First-principles data

Calculations on an O atom (bonded to 4 In; 3.81 Å from the defect) at interstitial H (charge +1; as a hydroxyl; nearest metals In at 2.6 Å, In at 2.7 Å, In at 2.8 Å, In at 2.9 Å and In at 3.0 Å) in amorphous indium zinc oxide with an atomic In:Zn ratio of 2:1 with LAK on r2SCAN geometries (remark: such values missed their lab check; a learned potential made the glass; the sign means little, as η is near 1) yield a ¹⁷O quadrupole coupling constant (C_Q) of 2.20 MHz.

Calculations on an O atom (bonded to 3 Ga; to 2 Ga without the defect; 3.54 Å from the defect) at an O vacancy holding one H (charge +1; as H on metal; the missing O was bonded to 3 Ga; nearest metals Ga at 1.9 Å, Ga at 2.1 Å, Ga at 2.4 Å, Ga at 3.4 Å and Ga at 3.6 Å) in amorphous indium gallium oxide with an atomic In:Ga ratio of 1:5 with r2SCAN (remark: such values missed their lab check; a learned potential made the glass; includes a lasting rearrangement of the glass; the sign means little, as η is near 1) yield a ¹⁷O quadrupole coupling constant (C_Q) of -5.98 MHz and a quadrupole asymmetry parameter η of 0.93.